Simulation summary

We ran r²SCAN+rVV10 on LuNbO4(110) (C2/c) deposited on AgCd2GaS4(100) (Pmn21) and found that its work of separation per unit area is 0.882 J m⁻², its shortest distance across the interface is 2.28 angstrom and its interfacial dipole energy is -1.74 eV.

We ran r²SCAN+rVV10 on Ba3P4(010) (Fdd2) deposited on ZnO(11-20) (P63mc) and found that its work of separation per unit area is 0.938 J m⁻², its shortest distance across the interface is 2.34 angstrom and its interfacial dipole energy is -1.52 eV.

We ran r²SCAN+rVV10 on P-421m BaS3(100) on P4/nmm Ba2OTe(001), fit 2 and found that its work of separation per unit area is 0.376 J m⁻², its shortest distance across the interface is 3.17 angstrom and its interfacial dipole energy is 0.417 eV.

When K2SnCl6(110) (Fm-3m) deposited on InGaP2(100) (P-4m2) [zincblende (110)] is calculated with r²SCAN+rVV10, the work of separation per unit area is 0.164 J m⁻², the shortest distance across the interface is 2.95 angstrom and the interfacial dipole energy is -0.629 eV.

We ran r²SCAN+rVV10 on MnAl(101) (P4/mmm) deposited on Al4CO4(010) (Cmc21) (remark: this method failed a lab check: work of separation) and found that its work of separation per unit area is 1.13 J m⁻².

When InGaP2(100) (P-4m2) [zincblende (110)] deposited on Bi2O2Se(103) (I4/mmm) is calculated with r²SCAN+rVV10, the work of separation per unit area is 0.685 J m⁻², the shortest distance across the interface is 1.65 angstrom and the interfacial dipole energy is 0.819 eV.

When K2S3(100) (Cmc21) deposited on BaSnO3(110) (Pm-3m) is calculated with r²SCAN+rVV10, the work of separation per unit area is 1.01 J m⁻², the shortest distance across the interface is 2.50 angstrom and the interfacial dipole energy is 0.295 eV.

When LaYO3(100) (Pnma) deposited on ThOTe(001) (P4/nmm) is calculated with r²SCAN+rVV10, the work of separation per unit area is 0.385 J m⁻², the shortest distance across the interface is 2.88 angstrom and the interfacial dipole energy is -0.210 eV.

We ran r²SCAN+rVV10 on Fm-3m Al(110) on Pnma LaYO3(001), fit 3 (remark: this method failed a lab check: work of separation) and found that its work of separation per unit area is 1.54 J m⁻².

We ran r²SCAN+rVV10 on the interface between CoAl(110) and baddeleyite-type ZrO2(001) (remark: this method failed a lab check: a work of adhesion's change between two substrates) and found that its interface separation energy is 1.66 J m⁻², its work of adhesion (capped at twice the metal surface energy) is 1.66 J m⁻² and its wetting angle θ is 112 degrees.

When F-43m GaAs(110) on P63/mmc WSe2(0001) is calculated with r²SCAN+rVV10, the work of separation per unit area is 0.253 J m⁻², the shortest distance across the interface is 3.50 angstrom and the interfacial dipole energy is 0.0210 eV.

When the interface between W(110) and LaAlO3(10−10) is calculated with r²SCAN+rVV10 (remark: this method failed a lab check: a work of adhesion's change between two substrates), the interface separation energy is 1.67 J m⁻², the work of adhesion (capped at twice the metal surface energy) is 1.67 J m⁻² and the wetting angle θ is 125 degrees.

When Fmmm Cs2P3(001) on P63mc AlN(10-10) is calculated with r²SCAN+rVV10, the work of separation per unit area is 0.263 J m⁻², the shortest distance across the interface is 3.15 angstrom and the interfacial dipole energy is -1.25 eV.

We ran r²SCAN+rVV10 on CdSe(10-10) (P63mc) deposited on PbSe(100) (Fm-3m), fit 3 and found that its work of separation per unit area is 0.400 J m⁻², its shortest distance across the interface is 2.78 angstrom and its interfacial dipole energy is 0.692 eV.

We ran r²SCAN+rVV10 on Pbam Bi2Al4O9(100) on Fd-3m Ge(110) and found that its work of separation per unit area is 1.18 J m⁻², its shortest distance across the interface is 1.83 angstrom and its interfacial dipole energy is -1.82 eV.

We ran r²SCAN+rVV10 on I4/mmm In(101) on R-3m PtCoO2(0001) and found that its work of separation per unit area is 4.33 J m⁻², its shortest distance across the interface is 2.54 angstrom and its contact potential difference is -1.29 eV.